First-principles data

| compound | space group | theory | magnetic moment per atom [μB per atom] |
|---|---|---|---|
| Co2BeN2 | Pm | r²SCAN | 0.00 |